According to r2SCAN+rVV10, ZrSiSe4 in P2_1/c has a heat of formation of -1.0 eV per atom.
According to HSE06, KBi2ScTiOs2O12 in P1 has a heat of formation of -1.8 eV per atom.
At the r2SCAN+U level, Mg5Mo2O8 in P-3 shows a heat of formation of -2.7 eV per atom.
According to r2SCAN, Ca2CuSe3 in P-3m1 has a heat of formation of -1.5 eV per atom.
According to r2SCAN, Li2Nb3O3 in Amm2 has a heat of formation of -1.9 eV per atom.
According to r2SCAN, NaZnAlN2 in P2_1/c has a heat of formation of -0.7 eV per atom.
According to r2SCAN, AgInI4 in I-4 has a heat of formation of -0.5 eV per atom.
According to r2SCAN+rVV10, ScNbF7 in I4/mmm has a heat of formation of -3.7 eV per atom.